| crystal | symmetry | case | theory | remark | result |
|---|---|---|---|---|---|
| HfTe₃ | P2₁/m, no. 11 | start: r²SCAN | G0W0@r2SCAN | - | hot-electron lifetime at 2 eV (G0W0) 16.3 fs; G0W0 electron inelastic mean free path at 2 eV 6.1 nm; τh at 2 eV (G₀W₀) 7.3 fs; hole λ_inel (2 eV, G₀W₀) 2.7 nm; G0W0 electron inelastic mean free path at 5 eV 1.1 nm |
| VFeSi₄ | P6₂22, no. 180 | - | r2SCAN meta-GGA | - | volume per atom 12.0 A^3/atom |
| Mg₂W₃O₈ | P6₃mc, no. 186 | - | r2SCAN meta-GGA | - | electronic dielectric permittivity εel (r2SCAN meta-GGA) 5.11 |
| Cs2Si2O3Se2 | P-43m | - | HSE06 hybrid DFT | - | heat of formation -2.02 eV atom⁻¹ |
| InSe | Pbca, no. 61 | - | r2SCAN+rVV10 | - | pressure coefficient of the mean refractive index 227.89 10⁻³ per GPa; stress-optical constant C_max 198.71 per TPa; maximum M2 (longitudinal acoustic mode) 2079.3 10⁻¹⁵ s³/kg; max. Brillouin FOM (n⁷p²/ρv) 11041.6 10⁻⁹ m² s/kg |
| Mg₂Fe₃Si₃N₈ | C2, no. 5 | - | r2SCAN meta-GGA | the magnetic order is undecided | net spin moment 0.25 μ_B/atom |
| ordered Ta₀.₅Nb₀.₅C | R3̄m, no. 166 | (101̄4) surface plane | r2SCAN meta-GGA | - | surface formation energy 1.62 J/m^2 |
| Ba₂Ni₂Ir | R3̄m, no. 166 | - | r2SCAN+rVV10 | - | D_calc 6.73 g/cm³; energy relative to competing phases 4 meV per atom; cohesive energy Ec 4.51 eV atom⁻¹; DOS at EF 0.53 per eV per atom |
| ordered Ga₁.₅Al₀.₅O₃ | R3, no. 146 | - | r2SCAN meta-GGA | - | volume per atom 9.4 A^3/atom |
| BiSiSe₃ | R3̄, no. 148 | - | HSE06+D3 | - | heat of formation -0.46 eV atom⁻¹ |
| Ba₁₀Ru₆O₃₁ | P31m, no. 157 | - | HSE06 hybrid DFT | - | calculated min. direct gap 1.18 eV |
| CuSeS | P2₁3, no. 198 | - | r2SCAN+rVV10 | - | width of the hyperbolic energy window 0.00 eV; C*ab 21; CIE 1976 lightness (L*) 57; a* (CIE 1976 L*a*b*) -9; b* value -19; smallest eigenvalue of the plasma frequency tensor 3.97 eV |
| MgCoCrS₄ | Imma, no. 74 | (013) surface plane | r2SCAN meta-GGA | - | surface formation energy 0.83 J/m^2 |
| CdAs2 | Aea2 | temperature: 300, bands: hse06, carriers: holes, doping: 19 | strained cells' stresses (r2SCAN+rVV10) | - | longitudinal modulus CL as entered in AMSET 82 GPa |
| Pb₄MgSe₅ | C2/m, no. 12 | temperature: 600, bands: hse06, doping: 19 | r2SCAN's bands fitted to HSE06's (with spin-orbit coupling) | - | signed HSE06+SOC energy gap of the underlying bands (negative = overlap) 0.54 eV |
| HfMn₂Co₄Si | P4/mmm, no. 123 | - | r2SCAN meta-GGA | - | calculated Eg 0.00 eV |